Calculated properties

## single P-for-Co substitution 0.2 Å under the mixed Al–Co termination of CoAl(110), P moves off-site on relaxation
rev-vdW-DF2 results
perpendicular height of phosphorus measured from the outermost atoms of the clean surface: 1.38 angstrom
P displacement from the ideal lattice site: 2.13 angstrom
distance between P and the closest Co atom: 2.13 angstrom
distance between P and the closest Al atom: 2.46 angstrom
Bader charge of the phosphorus atom: -0.96 e
Δr_max (host atoms): 0.10 angstrom